First-principles data

[PBEsol on r2SCAN+rVV10 geometries] MFM capacitor of tetragonal (P4mm) BaTiO3 (001) with its Co-terminated CoAl(001) top and bottom electrodes shorted, 16 cation planes thick, ending in TiO2 below and BaO above, CsCl-type CoAl strained to fit the film, abrupt single-domain model (remark: not checked against measurements; carriers spilled into the film in r2SCAN+rVV10, so barriers and fields reflect a pinned band edge, not the interface; sensitive to spin; such voltages were far off in lab checks, mostly with the wrong sign): built-in voltage Vbi (top minus bottom electron barrier, D = 0) = -0.06 V